* Cl_N in the TiN(001)/a-HfO₂/TiN(001) stack, in the interfacial atomic layer of the electrode at interface 1, 5 Ti nearest neighbours, areal density 8.6×10¹³ cm⁻²: LAK (remark: one site in one model; only its sign was checked against measurements) change in the barrier to electrons at the gate electrode (positive when the effective work function goes up) -0.03 eV